AM05 run on Ca3GaO (space group Pm-3m, cubic) finished: average volume per atom = 21 Å³/atom
rev-vdW-DF2 run on CaV2O6 (calcium metavanadate) (space group C2/m, monoclinic), -1% uniaxial strain along [001] finished: average volume per atom = 14 Å³/atom
DFT-PBEsol run on Na2HgSnSSe3 (space group Cm) finished: average volume per atom = 29 Å³/atom
MACE-MPA-0 (machine-learned potential) run on LaCr2Ge2C (space group P4/mmm, tetragonal) finished: average volume per atom = 15 Å³/atom
DFT-HSE06 run on Cs2AuI (space group R3m, rhombohedral) finished: average volume per atom = 56 Å³/atom
r2SCAN+rVV10 run on V5Cu (space group Cmmm, orthorhombic) finished: average volume per atom = 13 Å³/atom
DFT-r2SCAN run on BaAg2NbS4 (space group I222, orthorhombic) finished: average volume per atom = 25 Å³/atom
MACE-MPA-0 (machine-learned potential) run on CoCu (space group Amm2, orthorhombic) finished: average volume per atom = 11 Å³/atom